Computed values

BaPdS2 (space group Cmcm) by r2SCAN meta-GGA → ΔHf -1.4 eV atom⁻¹
TaTcO4 (space group P-1, #2), spin-restricted by r2SCAN meta-GGA → ΔHf -2.3 eV atom⁻¹
CsLuSe2 (space group P63/mmc) by DFT (PBE) → ΔHf -1.7 eV atom⁻¹
VReSn2As2 (space group P21/m) by r2SCAN meta-GGA → ΔHf -0.1 eV atom⁻¹
BiSeBr (space group Pnma) by r2SCAN meta-GGA → ΔHf -0.6 eV atom⁻¹
Ba3VO3(BO3) (space group P2_1, #4) by r2SCAN meta-GGA → ΔHf -2.9 eV atom⁻¹
Hf4V2O11 (space group C2/m, #12) by DFT (PBE) → ΔHf -3.0 eV atom⁻¹
AlPCl8 (space group P-4, #81) by DFT (PBE) → ΔHf -1.1 eV atom⁻¹
CoCrMoO6 (space group P4_2nm, #102) by r2SCAN+rVV10 → ΔHf -2.0 eV atom⁻¹
NaBaFeH7 (space group P-421m), no spin by r2SCAN meta-GGA → ΔHf -0.3 eV atom⁻¹
Ba2FeInO5 (space group Imma, #74) by r2SCAN+U → ΔHf -2.4 eV atom⁻¹
vacancy-ordered double perovskite Rb2PtI6 by DFT (PBE) → ΔHf -0.8 eV atom⁻¹
TlCoCl3 (space group Pm-3m, #221) by r2SCAN+U+rVV10 → ΔHf -1.1 eV atom⁻¹
LiAlSiO4 (space group Pna2_1, #33) by HSE06 hybrid DFT → ΔHf -2.9 eV atom⁻¹; vs measured: LiAlSiO4 (eucryptite): formation enthalpy = -2123.3 kJ/mol (298.15 K)
TlBeCl3 (space group Pnma, #62) by r2SCAN meta-GGA → ΔHf -1.4 eV atom⁻¹
RbNaCu6S4 (space group Cm) by r2SCAN meta-GGA → ΔHf -0.5 eV atom⁻¹
CaHgO2 (space group R-3m, #166) by HSE06 hybrid DFT → ΔHf -1.8 eV atom⁻¹
Sc3Ir10Zn7 (space group C2/m) by r2SCAN meta-GGA → ΔHf -0.5 eV atom⁻¹
CuO (space group Cccm) by r2SCAN meta-GGA → ΔHf -0.7 eV atom⁻¹; vs measured: CuO (tenorite, C2/c): formation enthalpy = -157.3 kJ/mol (298 K)
LuPdAl (space group P-62m, #189) by DFT (PBE) → ΔHf -0.9 eV atom⁻¹
RhNbO4 (space group I4_1md, #109) by r2SCAN meta-GGA → ΔHf -2.1 eV atom⁻¹
Rb2ScSbSe4 (space group P2/m, #10) by r2SCAN+rVV10 → ΔHf -1.3 eV atom⁻¹
KOs2O6 (space group Fd-3m, #227) by r2SCAN meta-GGA → ΔHf -1.3 eV atom⁻¹
La2PdSe4 (space group P2_1/c, #14) by r2SCAN+rVV10 → ΔHf -1.8 eV atom⁻¹